Computed values

HfZrO4 [Pc], Ga on Hf's site next to Y on Zr's site, polar orthorhombic phase, Hf and Zr in alternate (001) planes, charge -1, spin 1/2, about C1 symmetry, nucleus: Ga with 6 O at 1.98 to 2.06 Å, part of the defect, 2.0 Å from the atom with the most spin / PBEsol on HSE06 geometries (remark: this charge is never the stable one) / quadrupole coupling eQVzz/h of ⁶⁹Ga 11.8 MHz / net spin on the atom (in its Voronoi cell) -0.007 electrons
hexagonal gallium mononitride, interstitial fluorine neighboring an indium dopant on a gallium site, charge 0, spin 1/2, about C1 symmetry, nucleus: Ga with 4 N at 1.91 to 1.94 Å, 1.91 Å from the atom with the most spin / PBEsol on HSE06 geometries (remark: this charge is never the stable one) / quadrupole coupling eQVzz/h of ⁶⁹Ga 13.4 MHz / net spin on the atom (in its Voronoi cell) 0.003 electrons
beta-gallia, zinc dopant on a gallium site neighboring a fluorine dopant on an oxygen site, charge +1, spin 1/2, on the Ga site with 4 O at a mean 1.84 Å and the O site with 3 Ga at a mean 1.91 Å, about C1 symmetry, nucleus: Ga with 6 O at 1.92 to 2.07 Å, 2.03 Å from the atom with the most spin / PBEsol on HSE06 geometries (remark: the sign means little, as η is near 1) / quadrupole coupling eQVzz/h of ⁶⁹Ga 9.78 MHz